DFT results

Crystal; System; Functional; Result
insertion channel of the gas-phase SiHCl + GeH4 reaction leading to GeH3SiH2Cl; -; ωB97X-D3(BJ); "Ge–H bond distance (reacting bond, first reactant) 1.53 Å; BO_Mayer(Ge–H) of the reacting bond in reactant 1 0.96; Hirshfeld charge of Ge in the first reactant 0.24 e"
the gas-phase protolysis GeH4 + H2O2 → GeH3OOH + H2; -; ωB97X-D3(BJ); "Ge–H bond distance (reacting bond, first reactant) 1.53 Å; BO_Mayer(Ge–H) of the reacting bond in reactant 1 0.96; Hirshfeld charge of Ge in the first reactant 0.24 e; reacting H-O bond distance in reactant 2 0.97 Å; Mayer's bond order for the reacting hydrogen-oxygen bond in the second-listed reactant 0.98"
the transition state of the gas-phase protolysis GeH3F + HF → GeH2F2 + H2; singlet path; ωB97X-D3(BJ); "breaking Ge–H bond length 1.80 Å; MBO(Ge–H) for the breaking bond 0.44; breaking H–F bond length 1.27 Å; MBO(H–F) for the breaking bond 0.30; bond-forming Ge···F distance 2.03 Å; MBO of the forming Ge–F bond 0.46"
transition state in the aqueous oxidation of the Ge-H bond of Ge(GeH3)(SiH3)2-H (a cluster model of SiGe) by H2O2; "3 further explicit waters, etchant at 1 mol/L, one-step oxidation; at this point: Ge-O forms, H-O forms, Ge-H breaks, O-O breaks and H transfer"; B3LYP-D4/C-PCM; "Ge–H distance to the leaving group 1.671 Å; magnitude of the imaginary vibrational frequency 848 cm-1; d(Ge–O) of the forming bond 2.955 Å; angle θ between the incipient bond and the bond to the leaving group (LG) 8 degrees"